DFT results

| formula | space group | case | functional | remark | result |
|---|---|---|---|---|---|
| C54 titanium disilicide | Fddd, No. 70 | a < b < c axis setting | TASK | not checked against measurements | G/A (ballistic) across (001) 0.532 ×10¹⁵ S/m²; G/A (ballistic) across (100) 0.667 ×10¹⁵ S/m²; G/A (ballistic) across (010) 0.594 ×10¹⁵ S/m²; G/A (ballistic) across (110) 0.653 ×10¹⁵ S/m²; G/A (ballistic) across (101) 0.640 ×10¹⁵ S/m²; G/A (ballistic) across (011) 0.610 ×10¹⁵ S/m² |
| Lu2Pd2Pb | P4/mbm, No. 127 | cell and coordinates from the r²SCAN meta-GGA | r2SCAN | - | G/A (ballistic) across (001) 0.549 ×10¹⁵ S/m²; G/A (ballistic) across (100) 0.414 ×10¹⁵ S/m²; G/A (ballistic) across (110) 0.410 ×10¹⁵ S/m²; G/A (ballistic) across (101) 0.582 ×10¹⁵ S/m²; G/A (ballistic) across (111) 0.584 ×10¹⁵ S/m² |
| SrIn4 | I4/mmm, No. 139 | cell and coordinates from the r²SCAN meta-GGA | LAK | - | G/A (ballistic) across (001) 0.147 ×10¹⁵ S/m²; G/A (ballistic) across (100) 0.321 ×10¹⁵ S/m²; G/A (ballistic) across (110) 0.306 ×10¹⁵ S/m²; G/A (ballistic) across (101) 0.301 ×10¹⁵ S/m²; G/A (ballistic) across (111) 0.296 ×10¹⁵ S/m² |
| LuPtGa | Pnma, No. 62 | r²SCAN meta-GGA geometry, axes labelled c, a, b from longest to shortest | r2SCAN | - | G/A (ballistic) across (001) 0.390 ×10¹⁵ S/m²; G/A (ballistic) across (100) 0.594 ×10¹⁵ S/m²; G/A (ballistic) across (010) 0.529 ×10¹⁵ S/m²; G/A (ballistic) across (110) 0.576 ×10¹⁵ S/m²; G/A (ballistic) across (101) 0.544 ×10¹⁵ S/m²; G/A (ballistic) across (011) 0.503 ×10¹⁵ S/m² |
| La7Ir3 | P63mc | r2SCAN structure | r2SCAN | - | G/A (ballistic) across (0001) 0.312 ×10¹⁵ S/m²; G/A (ballistic) across (10-10) 0.232 ×10¹⁵ S/m²; G/A (ballistic) across (11-20) 0.233 ×10¹⁵ S/m²; G/A (ballistic) across (10-11) 0.296 ×10¹⁵ S/m² |
| MAX-phase V2GaC | - | cell and coordinates from the r²SCAN meta-GGA | r2SCAN + spin-orbit coupling | - | G/A (ballistic) across (0001) 0.429 ×10¹⁵ S/m²; G/A (ballistic) across (10-10) 0.697 ×10¹⁵ S/m²; G/A (ballistic) across (11-20) 0.694 ×10¹⁵ S/m²; G/A (ballistic) across (10-11) 0.695 ×10¹⁵ S/m² |
| NbBe3 | R-3m, No. 166 | cell and coordinates from the r²SCAN meta-GGA | LAK | - | G/A (ballistic) across (0001) 0.334 ×10¹⁵ S/m²; G/A (ballistic) across (10-10) 0.410 ×10¹⁵ S/m²; G/A (ballistic) across (11-20) 0.405 ×10¹⁵ S/m²; G/A (ballistic) across (10-11) 0.407 ×10¹⁵ S/m² |
| lanthanum tritelluride | Cmcm, No. 63 | r2SCAN cell and atomic positions, with b > c > a | r2SCAN | without dispersion, so weakly bound layers or chains may lie too far apart | G/A (ballistic) across (001) 0.466 ×10¹⁵ S/m²; G/A (ballistic) across (100) 0.465 ×10¹⁵ S/m²; G/A (ballistic) across (010) 0.0227 ×10¹⁵ S/m²; G/A (ballistic) across (110) 0.459 ×10¹⁵ S/m²; G/A (ballistic) across (101) 0.387 ×10¹⁵ S/m²; G/A (ballistic) across (011) 0.460 ×10¹⁵ S/m² |